DFT results

Calculations on orthorhombic ordered PbZnTe0.5Se1.5 (Fmm2, #42) with LDA (remark: without LO-TO splitting) yield a top optical phonon of 226 cm⁻¹.